Computed values

With DFT-LDA, we obtain for V2Mo3Cr4 (P-3m1) an average DOS within approximately ±0.2 eV of the Fermi level of 0.537 states/eV per atom.
Calculations on Sr incorporated on the Ca sublattice (SrCa) in CaPd3Au2 (P6/mmm) (1 in 6) with DFT (PBEsol) yield a substitution energy E_sub of -0.15 eV.
Calculations on MgCo6Zn6 (C2/m) with DFT (r2SCAN) yield an average DOS within approximately ±0.4 eV of the Fermi level of 0.437 states/eV per atom, an electron spin polarization in an energy window around EF of -25.10 % and a maximum spin magnetic moment on a single atom of 1.585 Bohr magnetons.
Calculations on KNdS2 (R-3m) with PBEsol+U yield a maximum spin magnetic moment on a single atom of 2.961 Bohr magnetons.